Task: estimate the r2SCAN+rVV10 result for Bi substituting for Ge in orthorhombic CuGeO3 (Pmma) (25% Bi) (remark: not the ground state).
Answer: net spin moment of the cell 3.05 μB and largest spin moment on one atom 0.641 μB